LAK + Boltzmann transport with a constant mean free path gives LaNi4Si (Cmmm, no. 65) (r2SCAN-optimized geometry with lattice parameters c < a < b) (remark: the same calculation in r2SCAN missed its lab check) an ordinary Hall coefficient for B ∥ a and ωcτ ≪ 1 at 295 K (RH < 0 for electrons) of -0.754 ×10⁻¹⁰ m³/C, a normal Hall coefficient at 295 K (low field along b, negative for n-type conduction) of -0.244 ×10⁻¹⁰ m³/C, an initial slope dρ_H/dB of the ordinary Hall resistivity at 295 K for B ∥ c (negative if electron-like) of -3.23 ×10⁻¹⁰ m³/C and an ordinary ⟨RH⟩ (295 K, B → 0, orientation average) of -1.41 ×10⁻¹⁰ m³/C.

PBEsol + Boltzmann transport with electron-phonon scattering predicts that CrB-type YSi (Cmcm) (axes c < a < b) (remark: the same calculation in r2SCAN missed its lab check on Hall coefficients for a constant mean free path; so anisotropic that a polycrystal's value can lie far from the mean) has an ordinary Hall coefficient for B ∥ a and ωcτ ≪ 1 at 295 K (RH < 0 for electrons) of 0.981 ×10⁻¹⁰ m³/C, a normal Hall coefficient at 295 K (low field along b, negative for n-type conduction) of 4.39 ×10⁻¹⁰ m³/C, an initial slope dρ_H/dB of the ordinary Hall resistivity at 295 K for B ∥ c (negative if electron-like) of 5.38 ×10⁻¹⁰ m³/C, an ordinary ⟨RH⟩ (295 K, B → 0, orientation average) of 3.58 ×10⁻¹⁰ m³/C and a 295 K Hall mobility calculated from directional means (phonon scattering only) of 16 cm² V⁻¹ s⁻¹.

PBEsol + Boltzmann transport with a constant relaxation time predicts that CaMgPd (Pnma) (r2SCAN structure, axes b < a < c) (remark: the same calculation in r2SCAN missed its lab check on Hall coefficients for a constant mean free path) has an ordinary Hall coefficient for B ∥ a and ωcτ ≪ 1 at 295 K (RH < 0 for electrons) of -2.28 ×10⁻¹⁰ m³/C, a normal Hall coefficient at 295 K (low field along b, negative for n-type conduction) of 0.366 ×10⁻¹⁰ m³/C, an initial slope dρ_H/dB of the ordinary Hall resistivity at 295 K for B ∥ c (negative if electron-like) of -0.998 ×10⁻¹⁰ m³/C and an ordinary ⟨RH⟩ (295 K, B → 0, orientation average) of -0.971 ×10⁻¹⁰ m³/C.

HSE06 + Boltzmann transport with a constant relaxation time gives TiCuGe (Pnma, no. 62) (relaxed using the r2SCAN functional, b the shortest axis and c the longest) (remark: the same calculation in r2SCAN missed its lab check on Hall coefficients for a constant mean free path) an ordinary Hall coefficient for B ∥ a and ωcτ ≪ 1 at 295 K (RH < 0 for electrons) of 0.086 ×10⁻¹⁰ m³/C, a normal Hall coefficient at 295 K (low field along b, negative for n-type conduction) of 5.54 ×10⁻¹⁰ m³/C, an initial slope dρ_H/dB of the ordinary Hall resistivity at 295 K for B ∥ c (negative if electron-like) of 4.97 ×10⁻¹⁰ m³/C and an ordinary ⟨RH⟩ (295 K, B → 0, orientation average) of 3.53 ×10⁻¹⁰ m³/C.

r²SCAN + Boltzmann transport with a constant relaxation time gives Sc2Pt3Si2 (Pbam, no. 55) (r2SCAN-optimized geometry with lattice parameters c < a < b) (remark: this method missed its lab check on Hall coefficients for a constant mean free path; the mean Hall coefficient's sign depends on the scattering that is assumed; so anisotropic that a polycrystal's value can lie far from the mean) an ordinary Hall coefficient for B ∥ a and ωcτ ≪ 1 at 295 K (RH < 0 for electrons) of 20.2 ×10⁻¹⁰ m³/C, a normal Hall coefficient at 295 K (low field along b, negative for n-type conduction) of -10.2 ×10⁻¹⁰ m³/C, an initial slope dρ_H/dB of the ordinary Hall resistivity at 295 K for B ∥ c (negative if electron-like) of -6.33 ×10⁻¹⁰ m³/C and an ordinary ⟨RH⟩ (295 K, B → 0, orientation average) of 1.20 ×10⁻¹⁰ m³/C.

r²SCAN + Boltzmann transport with a constant relaxation time gives LuOsB2 (Pnma) (r2SCAN structure, axes b < a < c) (remark: this method missed its lab check on Hall coefficients for a constant mean free path; a component's sign depends on the scattering that is assumed) an ordinary Hall coefficient for B ∥ a and ωcτ ≪ 1 at 295 K (RH < 0 for electrons) of -18.7 ×10⁻¹⁰ m³/C, a normal Hall coefficient at 295 K (low field along b, negative for n-type conduction) of -1.94 ×10⁻¹⁰ m³/C, an initial slope dρ_H/dB of the ordinary Hall resistivity at 295 K for B ∥ c (negative if electron-like) of -3.81 ×10⁻¹⁰ m³/C and an ordinary ⟨RH⟩ (295 K, B → 0, orientation average) of -8.14 ×10⁻¹⁰ m³/C.

HSE06 + Boltzmann transport with a constant mean free path gives Ti8C5 (R-3m, no. 166) (structure optimized with r2SCAN) (remark: the same calculation in r2SCAN missed its lab check) an ordinary Hall coefficient for B ∥ a and ωcτ ≪ 1 at 295 K (RH < 0 for electrons) of 2.47 ×10⁻¹⁰ m³/C, an initial slope dρ_H/dB of the ordinary Hall resistivity at 295 K for B ∥ c (negative if electron-like) of 4.60 ×10⁻¹⁰ m³/C and an ordinary ⟨RH⟩ (295 K, B → 0, orientation average) of 3.18 ×10⁻¹⁰ m³/C.

PBEsol + Boltzmann transport with a constant mean free path gives Y3Ag3Ga8 (Immm, no. 71) (r²SCAN geometry, a < b < c setting) (remark: the same calculation in r2SCAN missed its lab check) an ordinary Hall coefficient for B ∥ a and ωcτ ≪ 1 at 295 K (RH < 0 for electrons) of -19.7 ×10⁻¹⁰ m³/C, a normal Hall coefficient at 295 K (low field along b, negative for n-type conduction) of -9.15 ×10⁻¹⁰ m³/C, an initial slope dρ_H/dB of the ordinary Hall resistivity at 295 K for B ∥ c (negative if electron-like) of -7.76 ×10⁻¹⁰ m³/C and an ordinary ⟨RH⟩ (295 K, B → 0, orientation average) of -12.2 ×10⁻¹⁰ m³/C.

r²SCAN + SOC + Boltzmann transport with a constant relaxation time gives LaRh3Si2 (Imma, no. 74) (r2SCAN-optimized geometry with lattice parameters c < a < b) (remark: the same calculation in r2SCAN missed its lab check on Hall coefficients for a constant mean free path; so anisotropic that a polycrystal's value can lie far from the mean) an ordinary Hall coefficient for B ∥ a and ωcτ ≪ 1 at 295 K (RH < 0 for electrons) of 6.59 ×10⁻¹⁰ m³/C, a normal Hall coefficient at 295 K (low field along b, negative for n-type conduction) of 23.5 ×10⁻¹⁰ m³/C, an initial slope dρ_H/dB of the ordinary Hall resistivity at 295 K for B ∥ c (negative if electron-like) of 23.4 ×10⁻¹⁰ m³/C and an ordinary ⟨RH⟩ (295 K, B → 0, orientation average) of 17.8 ×10⁻¹⁰ m³/C.

LAK + Boltzmann transport with a constant relaxation time predicts that Rh3Se8 (R-3, no. 148) (structure optimized with r2SCAN) (remark: the same calculation in r2SCAN missed its lab check on Hall coefficients for a constant mean free path; so anisotropic that a polycrystal's value can lie far from the mean) has an ordinary Hall coefficient for B ∥ a and ωcτ ≪ 1 at 295 K (RH < 0 for electrons) of -4.30 ×10⁻¹⁰ m³/C, an initial slope dρ_H/dB of the ordinary Hall resistivity at 295 K for B ∥ c (negative if electron-like) of -12.4 ×10⁻¹⁰ m³/C and an ordinary ⟨RH⟩ (295 K, B → 0, orientation average) of -7.01 ×10⁻¹⁰ m³/C.

r²SCAN + SOC + Boltzmann transport with a constant mean free path gives rock-salt LuTe (Fm-3m) (r2SCAN structure) (remark: the same calculation in r2SCAN missed its lab check; without dispersion, so weakly bound layers or chains may lie too far apart; the lattice has imaginary phonons at 295 K in one or more functionals) a low-field ordinary Hall constant at 295 K (positive if hole-like) of -2.53 ×10⁻¹⁰ m³/C.

HSE06 + Boltzmann transport with a constant mean free path predicts that C15 NbBe2 (structure optimized with r2SCAN) (remark: the same calculation in r2SCAN missed its lab check) has a low-field ordinary Hall constant at 295 K (positive if hole-like) of 2.38 ×10⁻¹⁰ m³/C.

r²SCAN + Boltzmann transport with a constant relaxation time predicts that Rb2SbBr6 (Fm-3m, no. 225) (structure optimized with r2SCAN) (remark: this method missed its lab check on Hall coefficients for a constant mean free path; without dispersion, so weakly bound layers or chains may lie too far apart) has a low-field ordinary Hall constant at 295 K (positive if hole-like) of -10.2 ×10⁻¹⁰ m³/C.

r²SCAN + SOC + Boltzmann transport with a constant mean free path gives Nb5GaSn2 (I4/mcm, no. 140) (structure optimized with r2SCAN) (remark: the same calculation in r2SCAN missed its lab check) an ordinary Hall coefficient for B ∥ a and ωcτ ≪ 1 at 295 K (RH < 0 for electrons) of -0.540 ×10⁻¹⁰ m³/C, an initial slope dρ_H/dB of the ordinary Hall resistivity at 295 K for B ∥ c (negative if electron-like) of -7.13 ×10⁻¹⁰ m³/C and an ordinary ⟨RH⟩ (295 K, B → 0, orientation average) of -2.74 ×10⁻¹⁰ m³/C.

r²SCAN + Boltzmann transport with a constant mean free path gives A15 V3Ir (structure optimized with r2SCAN) (remark: this method missed its lab check; the mean Hall coefficient's sign depends on the scattering that is assumed; the bands' parts of the mean Hall coefficient nearly cancel, so unequal scattering could change even its sign) a low-field ordinary Hall constant at 295 K (positive if hole-like) of -0.657 ×10⁻¹⁰ m³/C.

PBEsol + Boltzmann transport with a constant relaxation time predicts that LaRh3 (P63/mmc) (r2SCAN structure) (remark: the same calculation in r2SCAN missed its lab check on Hall coefficients for a constant mean free path) has an ordinary Hall coefficient for B ∥ a and ωcτ ≪ 1 at 295 K (RH < 0 for electrons) of -2.37 ×10⁻¹⁰ m³/C, an initial slope dρ_H/dB of the ordinary Hall resistivity at 295 K for B ∥ c (negative if electron-like) of 1.12 ×10⁻¹⁰ m³/C and an ordinary ⟨RH⟩ (295 K, B → 0, orientation average) of -1.21 ×10⁻¹⁰ m³/C.